Compound & Case & Theory & Remark & Result \\
\hline
Al(C$_{2}$H$_{5}$)Cl adsorbate on the Al/Rh-terminated RhAl(110) facet & - & r2SCAN+rVV10//rev-vdW-DF2 & the same calculation in rev-vdW-DF2 missed its lab check & reaction energy to form it from solid aluminum and gaseous CH$_{4}$, HCl and H$_{2}$ -1.47 eV \\
nitrogen substituting for oxygen in amorphous indium gallium zinc oxide (In:Ga:Zn = 5:1:3) & at an O site originally bonded to Zn at 1.99 Å, In at 2.05 Å, In at 2.09 Å, Fermi level at the conduction band minimum, against ½N2 and ½O2 & DD-PBE0 & a learned potential made the glass; not checked against measurements, and a related check on crystals missed; a single hole may be bound too weakly; one site in one model & formation energy of the defect in the 0 charge state 4.53 eV \\
CH2NC adsorbed on Ni/Si-terminated NiSi(111) & - & rev-vdW-DF2 & this method missed its lab check & formation energy taking CH$_{4}$(g), NH$_{3}$(g) and H$_{2}$(g) as reference states 2.66 eV \\
cyclo[CCCH2CH2CHCHCH2CH2] adsorbed on Ru(0001) & - & r2SCAN+rVV10//rev-vdW-DF2 & the same calculation in rev-vdW-DF2 missed its lab check & formation energy with CH$_{4}$(g) and H$_{2}$(g) as reference states 6.75 eV \\
TaCp(CO) adsorbed on Al-terminated Al3Ta(110) & - & RPBE//rev-vdW-DF2 & the same calculation in rev-vdW-DF2 missed its lab check & reaction energy to form it from solid tantalum and gaseous CH$_{4}$, H$_{2}$O and H$_{2}$ 7.37 eV \\
CH₂CNC on the Co/Si-terminated (100) surface of CoSi & - & rev-vdW-DF2 & this method missed its lab check & formation energy taking CH$_{4}$(g), NH$_{3}$(g) and H$_{2}$(g) as reference states 4.24 eV \\
AlH* on Al-terminated Al$_{3}$Ti(110) & - & rev-vdW-DF2 & this method missed its lab check & formation energy referenced to solid aluminum and H$_{2}$ gas -0.16 eV \\
one H2O molecule incorporated in a-Ga$_{2}$O$_{3}$ (intact or as two OH groups) & at a site beside a void where it rests at charge 0 as two hydroxyls, with O bonded to Ga at 1.90 Å, Ga at 1.97 Å, and O bonded to Ga at 1.91 Å, Ga at 2.02 Å, Fermi level at the conduction band minimum, against water vapour & DD-PBE0 & a learned potential made the glass; not checked against measurements, and a related check on crystals missed; without dispersion; one site in one model & formation energy of the defect in the 0 charge state -0.58 eV \\
Ti(HF)NF$_{2}$ adsorbate on the N/Ti-terminated TiN(100) facet & - & rev-vdW-DF2 & this method missed its lab check; a bond is so stretched that an adsorbate may be little more than its pieces; some starts fell apart, so it may be short-lived & reaction energy to form it from solid titanium and gaseous HF, NH$_{3}$ and H$_{2}$ -5.06 eV \\
H_i near the a-ZrO$_{2}$/a-Al$_{2}$O$_{3}$ interface & 1.7 Å into the amorphous Al2O3 from interface 1, bonded to 1 O at charge +1, bonded to 1 Al at charge -1, Fermi level at the VBM of amorphous ZrO2, against H2 molecules & HISS & one site in one model; the H stays a proton, with its electrons on the stack's own atoms; not checked against measurements & formation energy, charge state 0 1.40 eV \\
SiCl$_{2}$F* on Si-terminated NiSi$_{2}$(111) & - & RPBE//rev-vdW-DF2 & the same calculation in rev-vdW-DF2 missed its lab check & energy of formation from HF(g), SiH$_{4}$(g), HCl(g) and H$_{2}$(g) -2.74 eV \\
PH$_{2}$ adsorbate on the Al/Ir-terminated IrAl(110) facet & - & r2SCAN+rVV10//rev-vdW-DF2 & the same calculation in rev-vdW-DF2 missed its lab check & formation energy with PH$_{3}$(g) and H$_{2}$(g) as reference states -2.28 eV \\
O at an interstitial site in amorphous In-Ga oxide (In:Ga = 1:2 at. ratio) & at a site where it rests at charge 0 as a peroxide ion, with O bonded to Ga at 1.95 Å, In at 2.18 Å, and O bonded to In at 2.14 Å, In at 2.15 Å, Fermi level at the conduction band minimum, against ½O2 & HSE & a learned potential made the glass; not checked against measurements, and a related check on crystals missed; a single hole may be bound too weakly; one site in one model; includes a lasting rearrangement of the glass & formation energy of the defect in the -1 charge state 0.33 eV \\
SiN adsorbate on the Al/Ni-terminated NiAl(110) facet & - & rev-vdW-DF2 & this method missed its lab check & formation energy taking NH$_{3}$(g), SiH$_{4}$(g) and H$_{2}$(g) as reference states 0.05 eV \\
cyclo[CH(SiH)CHCHCHCH]/Mo$_{3}$Si(110) adsorption system (Si-terminated surface) & - & r2SCAN+rVV10//rev-vdW-DF2 & the same calculation in rev-vdW-DF2 missed its lab check; some starts fell apart, so it may be short-lived & formation energy taking SiH$_{4}$(g), CH$_{4}$(g) and H$_{2}$(g) as reference states 5.41 eV \\
Si$_{2}$ on Ru/Si-terminated RuSi(110) (CsCl prototype) & - & RPBE//rev-vdW-DF2 & the same calculation in rev-vdW-DF2 missed its lab check & formation energy with SiH$_{4}$(g) and H$_{2}$(g) as reference states 0.16 eV \\